Within hybrid DFT (HSE06), the (001) surface of Na2Ni(SeO4)2·2H2O (P-1) (ending in O2H over H, from the bulk band edges) is found to have a VBM depth below vacuum of 8.32 eV.

A (1 0 3) slab of tetragonal Al$_{2}$Ca$_{3}$O$_{6}$ (I4/mmm) (outermost layer O, subsurface Ca, from the bulk band edges) was studied in DFT (r2SCAN), where its VBM depth below vacuum equals 5.38 eV.

A (0 1 0) slab of monoclinic CuK$_{2}$P$_{4}$O$_{12}$ (Cc) (outermost layer 2 O, subsurface 2 P, from the bulk band edges) was studied in hybrid DFT (HSE06), where its VBM depth below vacuum equals 9.96 eV.

Within hybrid DFT (HSE06), a (1 1 1) slab of cubic MoCaBa$_{2}$O$_{6}$ (Fm$\bar{3}$m) (outermost layer a half-occupied layer of Ca, subsurface Ba, from the bulk band edges) is found to have a VBM depth below vacuum of 3.93 eV.

Within DFT (r2SCAN), a (1 0 1) slab of triclinic Li$_{2}$Rb$_{2}$GeO$_{4}$ (P$\bar{1}$) (outermost layer Li, subsurface 2 Rb, from the bulk band edges) is found to have a VBM depth below vacuum of 4.12 eV.

The (100) surface of CeRu4P12 (Im-3) (ending in CeP4 over 4 P, from the bulk band edges) was studied in hybrid DFT (HSE06), where its VBM depth below vacuum equals 4.83 eV.

Within r2SCAN+U, a (0 0 1) slab of monoclinic MnP$_{2}$O$_{6}$ (C2/c) (outermost layer 2 O, subsurface O and P, from the bulk band edges) is found to have a VBM depth below vacuum of 7.25 eV.

A (10$\bar{1}$1) slab of rhombohedral ordered Ba$_{0.5}$Sr$_{0.5}$Se$_{0.5}$S$_{0.5}$ (R3m) (outermost layer a half-occupied layer of Ba, subsurface Se, from the bulk band edges) was studied in r2SCAN+rVV10, where its VBM depth below vacuum equals 4.10 eV.

A (1 1 0) slab of kesterite SnBeCu$_{2}$Se$_{4}$ (outermost layer a half-occupied layer of Se, subsurface CuBe, from the bulk band edges) was studied in DFT (r2SCAN), where its VBM depth below vacuum equals 5.59 eV.

A (0 1 0) slab of orthorhombic Y$_{2}$(CO$_{3}$)$_{2}$(C$_{2}$O$_{4}$)·2H$_{2}$O (Cmcm) (outermost layer a half-occupied layer of O, subsurface C, from the bulk band edges) was studied in hybrid DFT (HSE06), where its VBM depth below vacuum equals 9.27 eV.

Within DFT (r2SCAN), the (10-1) surface of Ca2ZnAsN (P21/m) (ending in As over CaZn, from the bulk band edges) is found to have a VBM depth below vacuum of 3.52 eV.

Within DFT (r2SCAN), a (0 0 1) slab of orthorhombic Zr$_{2}$CuLaN$_{4}$ (Cmcm) (outermost layer a half-occupied layer of LaCuN, subsurface N, from the bulk band edges) is found to have a VBM depth below vacuum of 3.07 eV.

A (1 $\bar{1}$ 0) slab of triclinic C$_{12}$H$_{24}$Br$_{2}$FeN$_{24}$O$_{6}$ (P$\bar{1}$) (outermost layer O (out of NO$_{2}$), subsurface H (out of 3 H), H, H (out of 3 H), Br (out of BrO), O (out of BrO), 2 H (out of 3 H), 2 H (out of 3 H), H, NO (out of NO$_{2}$) and C$_{2}$N, from the bulk band edges) was studied in r2SCAN+rVV10, where its VBM depth below vacuum equals 5.08 eV.

A (0 1 0) slab of monoclinic NiMgAgF$_{6}$ (C2/c) (outermost layer Mg, subsurface 2 F and NiF$_{2}$, from the bulk band edges) was studied in hybrid DFT (HSE06), where its VBM depth below vacuum equals 7.78 eV.

A (0 1 0) slab of orthorhombic Zn$_{2}$BaO$_{3}$ (Immm) (outermost layer Zn2BaO3, subsurface Zn2BaO3, from the bulk band edges) was studied in DFT (r2SCAN), where its VBM depth below vacuum equals 4.47 eV.

Within r2SCAN+rVV10, a (1 0 0) slab of suredaite (SnPbS$_{3}$) (outermost layer Pb, subsurface S (out of SnS), S, Sn (out of SnS), S, Pb and S, from the bulk band edges) is found to have a VBM depth below vacuum of 4.38 eV.

The (210) surface of BaAg2Te2 (Pnma) (ending in 2 Ag over Ba, from the bulk band edges) was studied in r2SCAN+rVV10, where its VBM depth below vacuum equals 4.20 eV.

Within r2SCAN+rVV10, a (1 1 $\bar{1}$) slab of monoclinic Cu$_{2}$SiTe$_{3}$ (Cc) (outermost layer 2 Te, subsurface CuSi, from the bulk band edges) is found to have a VBM depth below vacuum of 4.62 eV.

The (10-14) surface of MnZr(BO3)2 (R-3) (ending in O over O and MnZrB2O2, from the bulk band edges) was studied in hybrid DFT (HSE06), where its VBM depth below vacuum equals 7.27 eV.

Within hybrid DFT (HSE06), a (1 0 0) slab of monoclinic SrS$_{2}$C$_{2}$N$_{2}$ (C2/c) (outermost layer S, subsurface C, from the bulk band edges) is found to have a VBM depth below vacuum of 7.32 eV.

Within hybrid DFT (HSE06), the (0001) surface of W3MoSe4S4 (P-6m2) (ending in Se over Mo, from the bulk band edges) is found to have a VBM depth below vacuum of 5.37 eV.

Within hybrid DFT (HSE06), a (0 0 1) slab of monoclinic V$_{2}$O$_{5}$ (C2/m) (outermost layer O, subsurface V, from the bulk band edges) is found to have a VBM depth below vacuum of 9.49 eV.

Within hybrid DFT (HSE06), a (2 1 0) slab of barite-type BaSeO$_{4}$ (outermost layer O, subsurface O and 2 O, from the bulk band edges) is found to have a VBM depth below vacuum of 8.98 eV.

A (11$\bar{2}$0) slab of hexagonal Ba$_{3}$RhC$_{3}$N$_{3}$ (P6$_{3}$/m) (outermost layer N (out of BaN), subsurface Ba, CN, Ba (out of BaN) and BaCN, from the bulk band edges) was studied in hybrid DFT (HSE06), where its VBM depth below vacuum equals 2.02 eV.

Within r2SCAN+rVV10, a (01$\bar{1}$2) slab of rhombohedral Gd$_{2}$(C$_{3}$H$_{2}$O$_{6}$)$_{3}$·6H$_{2}$O (R32) (outermost layer O (out of HO), subsurface C, H (out of HO) and CHO, from the bulk band edges) is found to have a VBM depth below vacuum of 7.36 eV.

In the lab, SnO (P4/nmm) shows an ionisation energy of 4.65 eV (film, p-type, measured in air, photoelectron spectroscopy in air). A (0 1 0) slab of orthorhombic SnO (Pca2$_{1}$) (outermost layer Sn, subsurface O, from the bulk band edges) was studied in hybrid DFT (HSE06), where its VBM depth below vacuum equals 5.17 eV.

A (0001) slab of rhombohedral WSc$_{6}$O$_{12}$ (R$\bar{3}$) (outermost layer 3 O, subsurface 3 O and 3 Sc, from the bulk band edges) was studied in DFT (r2SCAN), where its VBM depth below vacuum equals 7.04 eV.

A (1 0 1) slab of orthorhombic CoCrSi (Pnma) (outermost layer CrSi, subsurface Cr, from the bulk band edges) was studied in hybrid DFT (HSE06), where its VBM depth below vacuum equals 4.21 eV.

Within hybrid DFT (HSE06), a (1 1 0) slab of cubic ScLaF$_{6}$ (Fm$\bar{3}$m) (outermost layer 2 F, subsurface LaScF$_{2}$, from the bulk band edges) is found to have a VBM depth below vacuum of 12.37 eV.

Within DFT (r2SCAN), a (0001) slab of rhombohedral RhMgF$_{6}$ (R$\bar{3}$) (outermost layer a half-occupied layer of Mg, subsurface 3 F, from the bulk band edges) is found to have a VBM depth below vacuum of 8.70 eV.

Within DFT (r2SCAN), a (11$\bar{2}$0) slab of rhombohedral ZnP$_{2}$N$_{4}$ (R$\bar{3}$) (outermost layer ZnP$_{2}$, subsurface 6 N, from the bulk band edges) is found to have a VBM depth below vacuum of 6.51 eV.

Within hybrid DFT (HSE06), the (100) surface of Sr3ScSb3 (P21/c) (ending in SrSb over Sr, from the bulk band edges) is found to have a VBM depth below vacuum of 4.35 eV.